Within r2SCAN + SOC, electrons in SrGe6N8 (Imm2) is found to have a Seebeck coefficient at 600 K (doping 1e+18 per cm³) of -670 μV/K, a Seebeck coefficient at 600 K (doping 1e+19 per cm³) of -472 μV/K, a Seebeck coefficient at 600 K (doping 1e+20 per cm³) of -278 μV/K and a Seebeck coefficient at 600 K (doping 1e+21 per cm³) of -107 μV/K.
Within r2SCAN meta-GGA, orthorhombic Pd<sub>3</sub>P (Pnma) is found to have a nearest neighbours (Pd–P) of 2.31 Å.